rev-vdW-DF2 predicts that Cp adsorbed on Si-terminated CoSi2(111) precovered with 2.0 Co(Cp) per nm² (1.49 nm² cell) has a closest C(ads)–Si(surf) contact of 2.00 Å and a r_max(C–C), adsorbate-internal bonds of 1.48 Å. rev-vdW-DF2 predicts that adsorbed cyclic CH2CH2CH2CHCH on the NiSi(111) surface exposing both Ni and Si has a closest C(ads)–Si(surf) contact of 1.92 Å and a r_max(C–C), adsorbate-internal bonds of 1.56 Å. rev-vdW-DF2 predicts that adsorbed CH on the Mo–Si-terminated t-MoSi2(110) surface (t = tetragonal) has a closest C(ads)–Si(surf) contact of 1.83 Å, a closest C(ads)–Mo(surf) contact of 2.46 Å and a C–H bond length in the adsorbate of 1.10 Å. rev-vdW-DF2 gives CH2CCH/IrSi(011), Si-terminated, axes b < a < c a closest C(ads)–Si(surf) contact of 1.85 Å, a closest C(ads)–Ir(surf) contact of 2.24 Å, a C–H bond length in the adsorbate of 1.09 Å and a r_max(C–C), adsorbate-internal bonds of 1.51 Å. rev-vdW-DF2 gives atomic C adsorbed on Si-terminated C54-TiSi2(111) precovered with 13.2 Si per nm² (1.36 nm² cell) (remark: the search may have missed a lower arrangement of the layer) a closest C(ads)–Si(surf) contact of 1.86 Å. rev-vdW-DF2 gives CH3CH2CH adspecies on the Si termination of NiSi2(111) a closest C(ads)–Si(surf) contact of 1.83 Å, a closest C(ads)–Ni(surf) contact of 2.17 Å, a d_max(C-H) within the adsorbate of 1.11 Å and a r_max(C–C), adsorbate-internal bonds of 1.53 Å. rev-vdW-DF2 gives CCHCHCHCC adsorbed on Si-terminated tetragonal WSi2(112) a closest C(ads)–Si(surf) contact of 1.86 Å, a closest C(ads)–W(surf) contact of 2.29 Å, a r_max(C–C), adsorbate-internal bonds of 1.52 Å and a C–H bond length in the adsorbate of 1.10 Å. r2SCAN+rVV10 gives CH2/Si(100)-p(2×2), clean surface with buckled dimers (coverage 0.85 per nm², intact) a shortest bond length between an C atom of the adsorbate and an Si atom of the surface of 1.90 Å and a maximum change in C–H bond length upon adsorption of 0.011 Å. rev-vdW-DF2 predicts that CH2CHC/TiSi(210) (Si termination, lattice parameters b < c < a) has a closest C(ads)–Si(surf) contact of 1.90 Å, a closest C(ads)–Ti(surf) contact of 2.08 Å, a r_max(C–C), adsorbate-internal bonds of 1.42 Å and a d_max(C-H) within the adsorbate of 1.10 Å. rev-vdW-DF2 predicts that SiICH2CHCH2 on MnP-type RhSi(011), Si-terminated, in the b < a < c axis setting has a closest C(ads)–Si(surf) contact of 1.96 Å, a closest Si(ads)–Rh(surf) contact of 2.32 Å, a closest I(ads)–Si(surf) contact of 2.83 Å, a r_max(C–C), adsorbate-internal bonds of 1.57 Å, a C–Si bond length in the adsorbate of 1.91 Å and a Si–I bond length in the adsorbate of 2.66 Å. rev-vdW-DF2 gives SiCl2CH2CHCH2/PtSi(011), Si-terminated, axes b < a < c a closest C(ads)–Si(surf) contact of 1.94 Å, a closest Si(ads)–Pt(surf) contact of 2.36 Å, a closest Cl(ads)–Si(surf) contact of 2.40 Å, a r_max(C–C), adsorbate-internal bonds of 1.57 Å, a C–Si bond length in the adsorbate of 1.91 Å and a d_max(Si-Cl) within the adsorbate of 2.29 Å.